Calculated properties

Calculations on C15 NaPt₂ with GGA-PBE yield a lowest zone-center optical phonon frequency (negative if imaginary) of 73.13 1/cm. With r²SCAN, we obtain for Ba₂LaSbO₆ [R-3] ((0001) biaxial strain, ε∥ = +2%, ε⊥ = 0) a lowest zone-center optical phonon frequency (negative if imaginary) of 56.10 1/cm. Calculations on HfTiN₂ [C2] with PET-MAD-S 1.6 (machine-learned potential) yield a lowest zone-center optical phonon frequency (negative if imaginary) of 117.4 1/cm. With PET-OMat-S (machine-learned potential), we obtain for HgAsSe₂ [R-3m] a lowest zone-center optical phonon frequency (negative if imaginary) of 52.09 1/cm.